## the gas-phase reaction Ge(NHMe)4 → GeH(NHMe)3 + HN=CH2
CCSD(T)//PBE0-D3(BJ) results
remark: not checked against measurements
one-step activation enthalpy at 298 K: 311.9 kJ/mol

## HfO$_2$ + 9.38 at.% Pb (cation basis), orthorhombic Pbca, antipolar, with 4.69% of O sites empty to balance the dopant charge, cell and ions relaxed to zero stress, single Hf$_{29}$Pb$_3$O$_{61}$ SQS cell
r²SCAN+rVV10 results
remark: not checked against measurements
pseudocubic lattice parameter, shortest axis: 5.027 Å
intermediate pseudocubic lattice constant: 5.123 Å
max(a$_{pc}$, b$_{pc}$, c$_{pc}$): 5.259 Å

## gas-phase reaction Sn(iPr)(NMe2)3 + H2O → Sn(NMe2)3(OH) + C3H8
ωB97M(2)//PBE0-D3(BJ) results
remark: not checked against measurements; the barrier from the reactants' complex may be much higher
enthalpy of activation at 298 K (one step, relative to separated reactants): 142.7 kJ/mol

## SiCl(NH$_2$) + NH$_2$ dissociation channel of the isolated SiCl(NH$_2$)$_2$ molecule
CCSD(T)//ωB97X-D3(BJ) results
remark: not checked against measurements
energy required to break the bond at T = 0 K: 2.47 eV

## low-density non-crystalline InGaZnO$_4$ (mass density 4.75 g/cm³), In atom (neighbours O at 2.03, 2.07, 2.11, 2.23 and 2.40 Å; nearest metal Ga at 3.02 Å), pristine structure from quench run 1
r²SCAN ΔSCF results
remark: not checked against measurements; a learned potential made the glass
In 3d core-level binding energy shift relative to the In average in the defect-free film: -0.02 eV

## α-cristobalite SiO2(101) with 4.9 single silanols per nm², N atom (in C6H21HfN3O4Ta; bonded to 2 C and Hf; one of 3 alike) of the adsorbed product of the step Ta-O-H* + Hf(NMe2)4 → Ta-O-Hf(NMe2)3* + HNMe2 (earlier: TaCl5 binds at O-H and loses Cl as HCl, then H2O replaces the grafted group's Cl with OH, releasing HCl (four times)), coverage 0.61 per nm²
r²SCAN ΔSCF on r²SCAN+rVV10 geometries results
remark: not checked against measurements; the product may have lower forms
N 1s BE shift from N attached to 2 C and one Hf in TDMAHf vapor: 0.16 eV
initial-state term of ΔE$_B$(N 1s), referenced to N coordinated to 2 C and Hf in the free Hf(NMe₂)₄ molecule: 0.73 eV
N 1s final-state shift referenced to N bonded to 2 C and Hf in gaseous TDMAHf: -0.57 eV

## gas-phase dissociative ionization e⁻ + InMe2(acac) → InMe2 + acac⁺ (rearranged) + 2 e⁻, acac: acetylacetonato
r²SCAN-D4//ωB97X-D3(BJ) results
remark: not checked against measurements
thermodynamic threshold (T = 0 K): 12.43 eV

## hydroxylated wurtzite ZnO(0001), with 5.6 bridging OH per nm², MoO2Cl2 adsorbed, 1.08 nm² cell
r²SCAN+rVV10 results
remark: includes a rearrangement of the surface; the polar slab has an unscreened field
adsorption-induced dipole moment per cell, positive if its positive end points away from the surface: -1.20 e Å
ZPVE contribution to the adsorption energy: 0.09 eV
entropy of adsorption in the harmonic approximation at 250 °C and 1 bar: -196 J/(mol K)